Crystal, Symmetry, Case, Functional, Remark, Result
Ba2As2S5, Pca2_1, -, r2SCAN+rVV10, -, magnetic moment 0.00 μB per atom
Co4Zn, I4/m, (121) surface, r2SCAN, "on (121), next to Co", barrier to splitting gaseous H2O in r2SCAN 0.33 eV; barrier to splitting adsorbed H2O in r2SCAN 0.77 eV; transition-state energy for splitting H2O in r2SCAN 0.329 eV; energy of H2O's fragments side by side in r2SCAN -1.16 eV